Simulation summary

an isolated pair of neutral H and Ti atoms, lowest electronic state found, the interaction energy over the bare nuclei's repulsion; scalar-relativistic r²SCAN (remark: not checked against measurements); V(r)/[Z₁Z₂e²/(4πε₀r)] at a separation of 0.25 Å: 0.294; V(r)/[Z₁Z₂e²/(4πε₀r)] at a separation of 0.3 Å: 0.243
amorphous Ga-Zn oxide (Ga:Zn = 1:2), Ga atom (neighbours O at 1.83, 1.86, 1.86 and 1.90 Å; nearest metal Ga at 3.00 Å; 2.71 Å from the defect) at interstitial H (charge 0; as H on metal; nearest metals Zn at 1.7 Å, Ga at 1.9 Å, Ga at 2.7 Å, Zn at 2.9 Å and Ga at 2.9 Å); LAK on r²SCAN geometries (remark: a learned potential made the glass; the structure isn't a minimum in HSE06; the isotropic part lacks core polarization; this form is never the stable one in HSE06); isotropic hyperfine parameter for ⁶⁹Ga: -31.3 MHz; ⁶⁹Ga principal HFCC (smallest in magnitude): -30.0 MHz; gallium-69 principal hyperfine parameter A of intermediate magnitude: -31.6 MHz; ⁶⁹Ga hyperfine coupling A<sub>zz</sub> (largest-magnitude principal value): -32.3 MHz
single I-for-Zr substitution 4.6 Å under the terminating Si plane of ZrSi<sub>2</sub>(021), axes c < a < b, I relaxes off the site; rev-vdW-DF2 (remark: a host atom moved far off its site); height of the iodine atom over the uppermost atoms of the pristine surface: -3.68 Å; shift of I from its lattice site: 1.03 Å; nearest I–Si separation: 2.64 Å; I Bader charge: -0.34 e; maximal displacement magnitude among host atoms: 1.22 Å
CH<sub>2</sub>OH* dissociation into CH<sub>2</sub>* and OH* on Mo(110); harmonic transition-state theory on RPBE//rev-vdW-DF2; log10(k<sub>f</sub>/s⁻¹) at 200 °C: 10.0; log10(k<sub>f</sub>/s⁻¹) at 300 °C: 10.5; log10(k<sub>f</sub>/s⁻¹) at 400 °C: 10.9; log10 of the reverse rate constant in s⁻¹ at 300 °C, per site at unit coverages: -4.1
InGaZnO<sub>4</sub> (amorphous, low density, 4.75 g/cm³), In atom (bonded to 4 O and 1 H; to 5 O without the defect; 1.81 Å from the defect) at interstitial H (charge -1; as H on metal; nearest metals Zn at 1.7 Å, In at 1.8 Å, Zn at 2.9 Å, In at 3.2 Å and Ga at 3.3 Å); HSE06 on r²SCAN geometries (remark: such values missed their lab check, which had only other elements; a learned potential made the glass; usually not the lowest form at this charge); ¹¹⁵In nuclear quadrupole coupling constant (C_Q): 242 MHz
SiH(NMe2)3 adsorbed on bare α-Al2O3(0001), coverage 0.73 per nm², intact; r²SCAN+rVV10 (remark: not checked against measurements); adsorption energy (negative if bound): -2.47 eV
perovskite SrTiO3 with 1 Hf for Ti in 4 formula units, (110) film clamped to the lattice of SrRuO3, space group P1; DFT (PBEsol) (remark: not checked against measurements; for one orientation of the dopants); lowest optical phonon frequency ω(Γ) for the 20-atom cell with no LO-TO correction: 42 1/cm; frequency of the highest zone-center optical mode (20 atoms per cell, no LO/TO splitting): 849 1/cm
the gas-phase dissociation WF3(NH2)⁺ → WF2(NH2) + F⁺; ωB97M-V//ωB97X-D3(BJ) (remark: not checked against measurements; a ground state's spin is unsure); D(0 K): 14.80 eV